Calculated properties

## BiMg2Se3F (space group P21/m)
r²SCAN+rVV10 results
calculated bandgap: 1.5 eV

## Mg3GeO5 (space group P63/mmc)
DFT (r2SCAN) results
calculated direct gap E_g^dir: 2.18 eV

## Mo2Al3 (space group P-3m1), no spin
DFT (r2SCAN) results
formation energy per atom: 0.0 eV/atom

## ZrFeAl4 (space group P4/mmm)
DFT (r2SCAN) results
calculated bandgap: 0.0 eV

## Ni3HfO5 (space group P21/m)
r²SCAN+U results
crystallographic density D_x: 7.66 g/cm^3
formation energy ΔE_cp relative to the most competing phases: 56 meV atom⁻¹

## SrSc2TiS6 (space group Cmcm)
DFT (r2SCAN) results
crystallographic density D_x: 2.86 g/cm^3
formation energy ΔE_cp relative to the most competing phases: 15 meV atom⁻¹
atomization energy per atom: 5.28 eV/atom

## NiInO3 (space group Cmcm)
r²SCAN+U results
largest site-resolved magnetic moment: 1.12 Bohr magnetons
saturation magnetisation μ_0M_s: 0.00 T
magnitude of the spin polarisation P at the Fermi energy: 0.00 %
lowest energy among non-FM spin configurations, referenced to FM: -33 meV per magnetic atom

## NaFe4As12 (space group Im-3)
DFT (r2SCAN) results
bulk modulus K: 105 GPa

## VMo2MnB8 (space group R3m)
DFT-PBEsol results
largest site-resolved magnetic moment: 1.80 Bohr magnetons
saturation magnetisation μ_0M_s: 0.20 T
magnitude of the spin polarisation P at the Fermi energy: 14 %
lowest energy among non-FM spin configurations, referenced to FM: 9 meV per magnetic atom

## Sn2SbO6 (space group P-6c2)
r²SCAN+rVV10 results
formation energy per atom: -1.6 eV/atom

## CdC2Br2 (space group P-3m1)
r²SCAN+D4 results
modulus of rigidity (G): 23 GPa
modulus of elasticity in tension: 57 GPa

## ScCrF5 (space group P21/c)
r²SCAN+U results
crystallographic density D_x: 3.07 g/cm^3
formation energy ΔE_cp relative to the most competing phases: 24 meV atom⁻¹

## Ga2S5 (space group P21), non-spin-polarized
r²SCAN+rVV10 results
formation energy per atom: -0.5 eV/atom

## CrC (space group Fm-3m), no spin
DFT (r2SCAN) results
formation energy per atom: 0.3 eV/atom

## CsNa3TiS4 (space group P-43m)
HSEsol results
magnetic moment per atom: 0.0 μB/atom

## Ca2BiCl (space group P63/mmc)
DFT (r2SCAN) results
formation energy per atom: -1.5 eV/atom

## Co6Al19(010) surface (space group C2/m), non-spin-polarized
DFT (r2SCAN) results
E_vac − E_F: 4.4 eV

## VSe2 (space group P-3m1)
DFT (LDA) results
formation energy per atom: -0.7 eV/atom

## Sc2Fe3Ru (space group P63/mmc)
DFT (r2SCAN) results
formation energy per atom: -0.3 eV/atom

## Co3Pt4Sb (space group P4/mmm)
DFT (r2SCAN) results
mean atomic volume: 14 A^3/atom

## Sr3Cu2O4 (space group C2/m)
DFT (r2SCAN) results
formation energy per atom: -2.1 eV/atom

## SnSF2 (space group P4/nmm)
r²SCAN+rVV10 results
crystallographic density D_x: 3.90 g/cm^3
formation energy ΔE_cp relative to the most competing phases: 73 meV atom⁻¹
atomization energy per atom: 3.90 eV/atom

## AgScIr2O6 (space group Cmmm)
DFT (r2SCAN) results
formation energy per atom: -1.2 eV/atom

## NbMoFeRu3ZnSn (space group P4/nmm)
DFT-PBEsol results
calculated bandgap: 0.0 eV